According to r2SCAN+rVV10//rev-vdW-DF2, the reaction CH2NH* → CH2N* + H* on N/Ti-terminated TiN(100) (remark: the same calculation in rev-vdW-DF2 missed its lab check) has a forward barrier Ea,fwd, referenced to the adsorbed reactant of 1.14 eV and an ETS relative to the gas-phase reactant of 0.00 eV. At the r2SCAN with semicore states level, an In atom (bonded to 6 O at 2.05 to 2.41 Å) in amorphous phase of In-Ga-Zn-O with 3:1:2 cation stoichiometry (defect-free, quenched sample 4) (remark: such values missed their lab check, which had only other elements; a learned potential made the glass; the sign means little, as η is near 1) shows a ¹¹⁵In quadrupolar coupling constant C_Q of 332 MHz.